Simulation summary

1. Mo10B4AsP [I422]: SCAN+rVV10 D(E) averaged from about 0.4 eV below to about 0.4 eV above E_F 0.622 states/eV per atom